r²SCAN+rVV10 run on AgGeTe₄ (space group P2₁/m, #11) finished: electrons per atom (filled shells, Ag 4d) = 9.8, band centre from the Fermi level (filled shells, Ag 4d) = -4.53 eV, electrons per atom (filled shells, Ge 4s) = 1.8, band centre from the Fermi level (filled shells, Ge 4s) = -7.32 eV, electrons per atom (filled shells, Ge 4p) = 2.3, electrons per atom (filled shells, Te 5s) = 1.9
r²SCAN run on Ti₂Pd₉Te (space group P4/mmm, #123) finished: electrons per atom (filled shells, Te 5p) = 4.1, band centre from the Fermi level (filled shells, Te 5p) = -4.62 eV
r²SCAN run on pyrochlore gadolinium ruthenate finished: electrons per atom (filled shells, O 2p) = 4.9, band centre from the valence band top (filled shells, O 2p) = -4.27 eV
r²SCAN run on Au8InSi2 (space group C2/m) finished: electrons per atom (filled shells, Si 3p) = 3.1, band centre from the Fermi level (filled shells, Si 3p) = -4.82 eV
r²SCAN run on Pb₂Ac₂O₇ (space group Fd3̄m, #227) finished: electrons per atom (filled shells, Ac 5f) = 0.4, band centre from the valence band top (filled shells, Ac 5f) = -1.69 eV, electrons per atom (filled shells, O 2p) = 4.8, band centre from the valence band top (filled shells, O 2p) = -1.64 eV
r²SCAN+rVV10 run on BaAg₂Sb₂ (space group P4/nmm, #129) finished: electrons per atom (filled shells, Ba 5p) = 6.0, band centre from the Fermi level (filled shells, Ba 5p) = -13.74 eV, electrons per atom (filled shells, Ag 4d) = 9.8, band centre from the Fermi level (filled shells, Ag 4d) = -4.91 eV, electrons per atom (filled shells, Sb 5s) = 1.8, band centre from the Fermi level (filled shells, Sb 5s) = -9.27 eV
r²SCAN run on Mg₂Pd₂Au₇ (space group Immm, #71) finished: electrons per atom (filled shells, Pd 4d) = 9.5, band centre from the Fermi level (filled shells, Pd 4d) = -2.42 eV, electrons per atom (filled shells, Au 5d) = 9.8, band centre from the Fermi level (filled shells, Au 5d) = -4.35 eV
r²SCAN run on PtAuZn₂ (space group Pmm2, #25) finished: electrons per atom (filled shells, Pt 5d) = 9.3, band centre from the Fermi level (filled shells, Pt 5d) = -3.38 eV, electrons per atom (filled shells, Au 5d) = 9.8, band centre from the Fermi level (filled shells, Au 5d) = -5.33 eV, electrons per atom (filled shells, Zn 3d) = 10, band centre from the Fermi level (filled shells, Zn 3d) = -7.74 eV
r²SCAN run on silver lead diphosphate (Ag₂PbP₂O₇) (space group P1̄, #2) finished: electrons per atom (filled shells, P 3p) = 1.1, band centre from the valence band top (filled shells, P 3p) = -5.89 eV, electrons per atom (filled shells, O 2p) = 5.0, band centre from the valence band top (filled shells, O 2p) = -3.66 eV
r²SCAN run on Sc4GeTe2Se (space group P2/m) finished: electrons per atom (filled shells, Te 5s) = 1.7, band centre from the Fermi level (filled shells, Te 5s) = -12.46 eV, electrons per atom (filled shells, Te 5p) = 4.7, band centre from the Fermi level (filled shells, Te 5p) = -4.06 eV, electrons per atom (filled shells, Se 4p) = 4.8, band centre from the Fermi level (filled shells, Se 4p) = -5.08 eV
r²SCAN+U run on Li4Cu3Mn(PO4)4 (space group Pm) finished: electrons per atom (filled shells, Cu 3d) = 9.2, band centre from the valence band top (filled shells, Cu 3d) = -4.36 eV, electrons per atom (filled shells, Mn 3d) = 5.2, band centre from the valence band top (filled shells, Mn 3d) = -2.15 eV, electrons per atom (filled shells, P 3p) = 1.1, band centre from the valence band top (filled shells, P 3p) = -6.56 eV
r²SCAN+U run on GdCrIrO6 (space group P-31c) finished: electrons per atom (filled shells, Ir 5d) = 6.2, band centre from the valence band top (filled shells, Ir 5d) = -4.89 eV, electrons per atom (filled shells, O 2p) = 4.8, band centre from the valence band top (filled shells, O 2p) = -3.60 eV
r²SCAN run on CaLa₂BiO₆ (space group R3, #146) finished: electrons per atom (filled shells, La 5d) = 1.2, band centre from the valence band top (filled shells, La 5d) = -3.15 eV, electrons per atom (filled shells, La 4f) = 0.2, band centre from the valence band top (filled shells, La 4f) = -2.32 eV, electrons per atom (filled shells, Bi 6s) = 1.5, band centre from the valence band top (filled shells, Bi 6s) = -8.70 eV
r²SCAN run on Y₆Pd₂Al (space group Immm, #71) finished: electrons per atom (filled shells, Y 4d) = 2.0, band centre from the Fermi level (filled shells, Y 4d) = -1.54 eV, electrons per atom (filled shells, Pd 4d) = 9.2, band centre from the Fermi level (filled shells, Pd 4d) = -3.74 eV, electrons per atom (filled shells, Al 3p) = 2.5, band centre from the Fermi level (filled shells, Al 3p) = -1.72 eV
r²SCAN run on Ag5Br5F2 (space group C2/m) finished: electrons per atom (filled shells, Ag 4d) = 9.8, band centre from the Fermi level (filled shells, Ag 4d) = -2.63 eV, electrons per atom (filled shells, Br 4p) = 5.4, band centre from the Fermi level (filled shells, Br 4p) = -2.86 eV, electrons per atom (filled shells, F 2p) = 5.7, band centre from the Fermi level (filled shells, F 2p) = -3.39 eV
r²SCAN+rVV10 run on SrThAs₂ (space group R3̄m, #166) finished: electrons per atom (filled shells, Th 6d) = 2.4, electrons per atom (filled shells, Th 5f) = 0.5, band centre from the valence band top (filled shells, Th 5f) = -0.90 eV, electrons per atom (filled shells, As 4s) = 1.6, band centre from the valence band top (filled shells, As 4s) = -9.41 eV, electrons per atom (filled shells, As 4p) = 4.2